First-principles data

Calculations on gaseous Rh(SiHCl2)Cl2 with PBE0-D3(BJ)//ωB97X-D3(BJ) (remark: a ground state's spin is unsure) yield an E(triplet) − E(singlet) of -8.8 kJ/mol. With PW6B95-D3(BJ)//ωB97X-D3(BJ), we obtain for gaseous Ir(CH3N(CH3)NH)Cl2 (remark: strong spin-orbit coupling is left out) an E(triplet) − E(singlet) of 19.0 kJ/mol. Calculations on gaseous Mo(N(CH3)2)3(SiHCl2) with r²SCAN-D4//ωB97X-D3(BJ) yield an E(triplet) − E(singlet) of 2.6 kJ/mol. With r²SCAN-D4//ωB97X-D3(BJ), we obtain for gaseous Cu(CH3N(CH3)CH2CH(CH2)O)(dmap) (dmap: 1-dimethylamino-2-propoxide) (remark: a species has a lower, rearranged form) an E(triplet) − E(singlet) of 42.9 kJ/mol.